Simulation summary

hexagonal boron nitride, complex formed by a missing nitrogen atom and a magnesium atom occupying a boron lattice site, at the measured lattice, charge +1, spin 1/2, about Cs symmetry by r2SCAN on HSE06 geometries => total boron spin population 0.03 electrons, total magnesium spin population 0.00 electrons, total nitrogen spin population 0.97 electrons